| formula | symmetry | functional | result |
|---|---|---|---|
| orthorhombic Co<sub>2</sub>Y<sub>2</sub>Zr | Immm | r2SCAN | unit cell dimension a 3.773 angstrom; b 5.753 angstrom; lattice constant c 9.400 angstrom; ρ 6.297 g/cc; ⟨d<sub>NN</sub>⟩ 2.580 angstrom; shortest nearest-neighbor distance 2.268 angstrom |
| tetragonal FeGa<sub>2</sub>Ir<sub>3</sub> | P4/mmm | HSE06 | magnetic moment per atom 0.75 μ_B/atom |